Calculated properties

r²SCAN+rVV10 gives K2MgCoH6 (P-3m1) (at 2.5 GPa) a volume of 12.4 Å³/atom.
SCAN predicts that C5H12S4 (I-4) (remark: doubtful) has a hole mass (harmonic mean over directions) of 3.323 m_e.
DFT-r2SCAN predicts that Sr4PbS5 (I4/m) has a volume of 27.5 Å³/atom.
PET-OMat-S (machine-learned potential) predicts that CoIn8 (P-62m) (-1.5% biaxial strain in the (0001) plane) has a volume of 24.2 Å³/atom.
DFT-PBEsol gives MoFeIrGe (F-43m) (remark: not the ground state) a density of states within about 0.2 eV of the Fermi level of 1.091 states/eV per atom, a mean Fermi velocity of 2.181 10⁵ m/s, a spin polarisation near the Fermi level of -16.46 %, a shear modulus (Hill average) of 78.51 GPa, a Young's modulus (Hill average) of 212.3 GPa and an elastic constant C11 of 326.7 GPa.
r²SCAN+rVV10 predicts that MoZr2Se3Te3 (P3m1) has a density of 6.281 g/cm³, a mean distance to the nearest neighbour of 2.730 Å, a lattice constant a of 3.748 Å, a lattice constant c of 19.52 Å and a mean distance from the Zr site to its 6 nearest neighbours of 2.732 Å.
MACE-MPA-0 (machine-learned potential) predicts that Cu6AlGaPtO8 (F-43m) has a volume of 12.8 Å³/atom.
BEEF-vdW gives Mg3Sc2Co2 (C2/m) (on the lattice of Mg3Y2Co2) a density of states within about 0.2 eV of the Fermi level of 0.719 states/eV per atom.
r²SCAN+rVV10 predicts that ScInGaTiO6 (R3) has a largest spin moment on one atom of 0.730 μB.
DFT-r2SCAN predicts that InScPt2Ga2 (P-3m1) has a volume of 17.4 Å³/atom.
PBEsol+D3 gives Hg2SSe (R3m) (R3m order with 12% unlike pairs) (remark: doubtful: it includes the strain energy of another functional's geometry) an energy relative to the R3m order with 25% unlike pairs of -0.175 meV/atom.
r²SCAN+D3(BJ) gives VNb2S3Se3 (P3m1) a formation energy of -1.05 eV/atom.
HSE06+D3 gives phosphoric acid (Cm) (at 1 GPa) a lattice constant a of 5.718 Å, a lattice constant b of 6.348 Å, a lattice constant c of 4.486 Å, a density of 2.277 g/cm³, a mean distance to the nearest neighbour of 1.105 Å and a shortest distance from H to its first shell of neighbours of 0.972 Å. As measured, H3PO4 (phase not stated) at ambient pressure has a density of 2.021 g/cm³ (195 K, gas volumetry).
TASK predicts that NaGaO2 (R-3m) (remark: doubtful) has a hole mass (harmonic mean over directions) of 1.369 m_e.
DFT-r2SCAN gives CsMg2Cu2As3 (Pmmm) (at 1.5 GPa) a lattice constant a of 3.900 Å, a lattice constant b of 4.316 Å, a lattice constant c of 10.73 Å, a density of 4.904 g/cm³, a mean distance to the nearest neighbour of 2.665 Å and a shortest distance from Mg to its first shell of neighbours of 2.543 Å.
DFT-r2SCAN gives Hf2Sn2S5Se3 (P3m1) a calculated band gap of 0.89 eV.
DFT (LDA) gives Bi2Se3S (Cm) (remark: doubtful: it includes the strain energy of another functional's geometry) a formation energy of -0.29 eV/atom.
DFT-r2SCAN gives Li3NiH6 (C2/m) a volume of 7.8 Å³/atom.
DFT-r2SCAN gives Y2Hg2In (P4/mbm) a density of states within about 0.2 eV of the Fermi level of 0.570 states/eV per atom.
PET-OMat-S (machine-learned potential) gives In3Al2P5 (R3m) (-3% biaxial strain in the (11-20) plane) a volume of 23.2 Å³/atom.
r²SCAN+SOC predicts that V2WSi6 (C222) has a formation energy of -0.39 eV/atom.
DFT-r2SCAN predicts that CrCo (Pm-3m) (remark: doubtful) has a volume of 12.1 Å³/atom.
DFT-r2SCAN predicts that V7Ge (Pm-3) has a formation energy of -0.21 eV/atom.
rev-vdW-DF2 predicts that CdI2-type silicon disulfide (P-3m1) (+6.75% shear strain between [0001] and [11-20]) has an energy relative to the unstrained cell of 2.834 meV/atom and a shear stress of 0.725 GPa.